1. near-interfacial oxygen vacancy in the HfO2/Ge(001) system, 1.2 Å into the amorphous HfO2 from interface 1, the upper (001) face of Ge against HfO2, at a site bonded to 1 Ge + 1 Hf: r2SCAN (remark: one site in one model; shallow levels aren't counted; includes a wider rearrangement of the stack; the defect moves or rebonds away from this site; a lower structure may be missing) charge state of lowest formation energy over the whole Ge band gap 2 e
2. an O vacancy with added N near the interface of GeO2 on Ge(001), 0.4 Å into the amorphous GeO2 from interface 1: r2SCAN (remark: one site in one model; shallow levels aren't counted) charge state of lowest formation energy over the whole Ge band gap -1 e